DFT results

KLu5Se8 (space group C2/m) by DFT-HSE06 -> calculated direct gap Eg^dir 2.53 eV, calculated Eg (with SOC) 2.21 eV, calculated smallest same-k valence-to-conduction gap with SOC 2.42 eV
KNa2P3O6N3H3·2H2O (space group P-1) by DFT-HSE06 -> calculated direct gap Eg^dir 6.72 eV, calculated Eg (with SOC) 6.67 eV
monoclinic BaInF₆ (space group P2/c, monoclinic) by DFT-HSE06 -> calculated direct gap Eg^dir 3.14 eV
monoclinic Cs₃La₂CeTe₆ (space group C2/m, monoclinic) by DFT-HSE06 -> calculated direct gap Eg^dir 2.57 eV
tetragonal Mg₂HfS₄ (space group P4₁22, tetragonal) by DFT-HSE06 -> calculated direct gap Eg^dir 2.68 eV, calculated Eg (with SOC) 2.63 eV, calculated smallest same-k valence-to-conduction gap with SOC 2.63 eV
cubic IrF₃ (space group Fd-3m, cubic) by DFT-HSE06 -> calculated direct gap Eg^dir 3.51 eV, calculated Eg (with SOC) 3.11 eV, calculated smallest same-k valence-to-conduction gap with SOC 3.11 eV
tetragonal RbNa₂VO₄ (space group I-42m, tetragonal) by DFT-HSE06 -> calculated direct gap Eg^dir 5.52 eV, calculated Eg (with SOC) 5.49 eV
monoclinic Tl₃DyBi₂Se₆ (space group C2/m, monoclinic) by DFT-HSE06 (remark: 4f levels left out) -> calculated direct gap Eg^dir 1.62 eV